First-principles data

hexagonal BN(0001)/rhombohedral Bi₂Te₂S(0001) stack | r2SCAN+rVV10 | work of separation: 0.286 J/m² | shortest distance across: 3.66 Å | interface dipole: -0.227 eV
cubic Co₂FeAl(100)/monoclinic Al₂O₃(100) stack | r2SCAN+rVV10 (remark: this method failed a lab check: work of separation) | work of separation: 1.55 J/m²
P4mm BaTiO3(100) on Pmna PdP2O6(210) | r2SCAN+rVV10 | work of separation: 0.759 J/m² | shortest distance across: 2.74 Å | interface dipole: -3.68 eV
cubic BaF₂(110)/rhombohedral RbYS₂(101̄4) stack | r2SCAN+rVV10 | work of separation: 0.731 J/m² | shortest distance across: 2.21 Å | interface dipole: -1.56 eV
Fm-3m Au(110) on Pnma PbBr2(001) | r2SCAN+rVV10 (remark: this method failed a lab check: work of separation) | work of separation: 0.658 J/m²
cubic KF(100)/tetragonal KInTe₂(110) stack | r2SCAN+rVV10 | work of separation: 0.218 J/m² | shortest distance across: 2.58 Å | interface dipole: -0.102 eV
interface between Ta(110) and TaN-terminated Ta₂N(1̄21̄1) | r2SCAN+rVV10 | work of separation: 4.50 J/m² | work of adhesion (at most twice the metal's surface energy): 4.50 J/m² | contact angle: 55.0 degrees | spacing: 2.26 Å
P4/nmm LaOCl(001) on Pm-3m Mg3NF3(100) | r2SCAN+rVV10 | work of separation: 0.568 J/m² | shortest distance across: 2.54 Å | interface dipole: -0.339 eV
cubic BaTe(100)/rhombohedral RbTmO₂(101̄4) stack, coincidence cell 2 | r2SCAN+rVV10 | work of separation: 0.413 J/m² | shortest distance across: 2.54 Å | interface dipole: 1.14 eV
R-3c Al2O3(0001) on R-3m RbHoSe2(0001), fit 2 | r2SCAN+rVV10 | work of separation: 0.405 J/m² | shortest distance across: 2.76 Å | interface dipole: 1.34 eV
tetragonal V₃B₂(100)/trigonal BaSb₂O₆(112̄0) stack | r2SCAN+rVV10 (remark: this method failed a lab check: work of separation) | work of separation: 4.05 J/m²
orthorhombic Sr₃GeO(010)/tetragonal ZnP₂(001) stack | r2SCAN+rVV10 | work of separation: 1.18 J/m² | shortest distance across: 1.94 Å | interface dipole: -1.98 eV
F-43m ZnSe(100) on I-42m Cu2CdSnS4(001) | r2SCAN+rVV10 | work of separation: 1.07 J/m² | shortest distance across: 2.38 Å | interface dipole: 0.592 eV
F-43m InSb(111)A on P21 Te2O5(100) | r2SCAN+rVV10 | work of separation: 1.82 J/m² | shortest distance across: 1.95 Å | interface dipole: -3.11 eV
P-3m1 La2O3(01-11) on R-3m GaGeTe(0001), fit 2 | r2SCAN+rVV10 | work of separation: 0.346 J/m² | shortest distance across: 3.25 Å | interface dipole: -0.165 eV
cubic BaMoO₃(100)/trigonal Te(101̄0) stack | r2SCAN+rVV10 (remark: this method failed a lab check: work of separation) | work of separation: 1.07 J/m²
Fd-3m PrPt2(111) on P-3m1 BaMg2Sb2(10-11), fit 2 | r2SCAN+rVV10 (remark: this method failed a lab check: work of separation) | work of separation: 1.64 J/m²
cubic PrCd(100)/cubic MgO(100) stack | r2SCAN+rVV10 (remark: this method failed a lab check: work of separation) | work of separation: 0.634 J/m²
trigonal CaI₂(0001)/tetragonal GeO₂(101) stack | r2SCAN+rVV10 | work of separation: 0.191 J/m² | shortest distance across: 3.36 Å | interface dipole: -0.0671 eV
P212121 BaSiO3(001) on Cmc21 Si2N2O(110) | r2SCAN+rVV10 | work of separation: 1.50 J/m² | shortest distance across: 1.66 Å | interface dipole: -1.80 eV
tetragonal Ti₅Si₄(001)/cubic NaI(100) stack | r2SCAN+rVV10 (remark: this method failed a lab check: work of separation) | work of separation: 0.823 J/m²
tetragonal CrO₂(110)/cubic Ag(110) stack, coincidence cell 2 | r2SCAN+rVV10 | work of separation: 1.67 J/m² | shortest distance across: 2.38 Å | contact potential: 1.79 eV
cubic Pt(110)/cubic FeNi₃(110) stack, coincidence cell 2 | r2SCAN+rVV10 | work of separation: 4.49 J/m² | shortest distance across: 2.51 Å | contact potential: 1.33 eV
cubic Ti₂C(111)/hexagonal AlN(0001)A stack | r2SCAN+rVV10 (remark: this method failed a lab check: work of separation) | work of separation: 4.94 J/m²
TiO₂(101) (P4₂/mnm)/trigonal CaSb₂O₆(101̄1) stack | r2SCAN+rVV10 | work of separation: 1.27 J/m² | shortest distance across: 1.91 Å | interface dipole: -0.00308 eV
cubic Ta₃Al₂C(110)/cubic LiI(110) stack | r2SCAN+rVV10 (remark: this method failed a lab check: work of separation) | work of separation: 0.687 J/m²
cubic Nb₃Pt(111)/cubic CdF₂(111) stack | r2SCAN+rVV10 (remark: this method failed a lab check: work of separation) | work of separation: 2.20 J/m²
cubic NdZn(111)/cubic CdF₂(111) stack, coincidence cell 2 | r2SCAN+rVV10 (remark: this method failed a lab check: work of separation) | work of separation: 3.02 J/m²
cubic LiCl(100)/monoclinic LuNbO₄(010) stack | r2SCAN+rVV10 | work of separation: 0.874 J/m² | shortest distance across: 1.94 Å | interface dipole: -0.298 eV
orthorhombic NbB(010)/cubic ZrN(100) stack | r2SCAN+rVV10 | work of separation: 5.61 J/m² | shortest distance across: 2.21 Å | contact potential: 1.85 eV
P-4m2 Si3Ge(110) [diamond structure (100)] on Pnma SrSnO3(010) | r2SCAN+rVV10 | work of separation: 2.97 J/m² | shortest distance across: 1.68 Å | interface dipole: 0.877 eV
I4/mcm Ta2B(001) on I4/mcm Mo2B(001) | r2SCAN+rVV10 | work of separation: 7.40 J/m² | shortest distance across: 1.99 Å | contact potential: 0.574 eV